According to r²SCAN, GeSb2Se2Te2 [Imm2] (at 2 GPa) has a cell volume per atom of 29 Å³/atom. According to PBE, Sr2TiSnO6 [P4/m] has a cell volume per atom of 13 Å³/atom. According to LDA, Ga$_{2}$NAs [R3m] has a cell volume per atom of 16 Å³/atom. According to PBE, MgNiFe4O8 [R3m, rhombohedral] has a cell volume per atom of 11 Å³/atom. According to PBE, Nb2Fe21C6 [Fm-3m] has a cell volume per atom of 10 Å³/atom. According to PBE, W$_{2}$MoGe$_{3}$Si$_{3}$ [Cm] (+0.75% uniaxial deformation along [001]) has a cell volume per atom of 15 Å³/atom. According to SevenNet-l3i5 (machine-learned potential), TaCrN$_{2}$ [P$\bar{3}$m1] has a cell volume per atom of 10 Å³/atom. According to PBEsol, CrTiHfN$_{3}$ [P3m1] has a cell volume per atom of 10 Å³/atom.